Q: What does DFT-r2SCAN give for HfNb2C2 [Immm]?
A: The mean atomic volume is 13.9 A^3/atom.

Task: estimate the DD-RSH-CAM result for platinum on the gallium site (Pt<sub>Ga</sub>) in beta-gallium oxide (site 4i at 0.34 0 0.19) (remark: further charges may be stable).
Answer: photoluminescence linewidth at 300 K for recombination of a valence-band hole with the defect in charge state 0 0.82 eV

Task: estimate the DFT-r2SCAN result for the oxygen-silicon pair (O<sub>N</sub>–Si<sub>N</sub>) in β-silicon nitride [P6<sub>3</sub>/m] (remark: the host may rearrange around O_N(0)).
Answer: binding energy (energy released on pairing) for (O<sub>N</sub>-Si<sub>N</sub>)<sup>1-</sup> from O<sub>N</sub><sup>0</sup> + Si<sub>N</sub><sup>1-</sup> 0.91 eV

Task: estimate the DFT-r2SCAN result for the (001) surface of SrO2 [I4/mmm] (ending in O over Sr, from the bulk band edges).
Answer: CBM depth below vacuum 1.56 eV